Calculated properties

formula & case & functional & remark & E$_{saddle}$ w.r.t. isolated dangling bond (q = 0) + H$_{2}$(g) + hole at the Si$_{0.5}$Ge$_{0.5}$ VB edge [eV] \\
\hline
SiO$_{2}$ on pseudomorphic Si$_{0.5}$Ge$_{0.5}$(001) with the in-plane lattice constant of Si & Si dangling bond (backed by two Si and one Ge, a model of the Pb1 centre) near the interface, 1.0 Å into the Si0.5Ge0.5 from interface 1, total charge +1, reaction: Si-H + H in a bond of the channel → bare Si + H2 & r2SCAN & one path at one site in one model; the same calculation in HSE06 missed its lab check & 1.26 \\